Simulation summary

Compound  Space group  System  Functional  Remark  Result
cubic ZnSe (1 1 0)  -  -  the study of adsorption in HSE06+D4 (starting from r2SCAN's structures)  -  HSE06-D4 adsorption energy of CO -0.38 eV
ordered Ga0.5Al0.5N (1 0 0)  #33  -  band alignment in G0W0 (on r2SCAN's bands)  -  ionisation energy of the most stable surface (G₀W₀) 7.40 eV; electron affinity from one-shot GW 2.46 eV
Ba6Mo3O12(SO6)  #146  -  HSE06 hybrid DFT  -  computed Eg 4.14 eV
Sc3SbTe2  Immm  -  r2SCAN meta-GGA  -  volume 25.5 Å³ per atom
Pd4Au3  #71  Al interstitial defect  r2SCAN meta-GGA  -  E_bind (single Al interstitial) 0.36 eV; voltage on addition of one Al atom 0.12 V; partial atomic volume of a single added Al atom 21.7 Å³; change in total magnetization of the cell upon insertion of one Al atom 0.00 μ_B
LaGa28Al3O48  P1  -  r2SCANh  -  formation energy from the elements -2.25 eV per atom
Sc2AgGe2  #127  -  r2SCAN meta-GGA  -  formation energy from the elements -0.68 eV per atom
ZrWTc2 (3 3 1)  #225  -  r2SCAN meta-GGA  -  surface formation energy 2.96 J m⁻²
TcIr7  Fm-3m  (111) surface  r2SCAN meta-GGA  -  ΔE_H2O* (r2SCAN) -0.85 eV; ΔE_NH3* (r2SCAN) -1.43 eV; E_ads(H2O) − E_ads(NH3) (r2SCAN) 0.579 eV
TbMnO3  P63cm  -  r2SCAN meta-GGA  4f moments left out; the magnetic order is undecided  total magnetic moment per atom 0.27 μ_B/atom
Pd6InBi (1 1 1)  #123  -  r2SCAN meta-GGA  -  work function 4.46 eV
SrRu2B2  #139  -  r2SCAN meta-GGA  -  minimum anti-site pair energy 3.77 eV
UWSi  #62  -  r2SCAN meta-GGA  -  elongation of the crystal's equilibrium form 1.02; equilibrium crystal shape (ECS) flatness 1.03; percentage area of the main crystallographic form in the equilibrium habit 37 %; average surface energy γ_avg of the Wulff particle 2.08 J m⁻²; formation energy of a 5-nanometer particle -0.015 eV per atom; equilibrium morphology sphericity 0.95
ZrFeP (2 1 0)  #62  nonmagnetic calculation  r2SCAN+rVV10  -  work function 4.00 eV
Ti2ZnO  Cmcm  (001) surface  r2SCAN meta-GGA  -  work function 3.58 eV
BaCuScSe3  #63  neutral Se vacancy, selenium-rich environment  r2SCAN+rVV10  -  defect formation enthalpy ΔHf 3.46 eV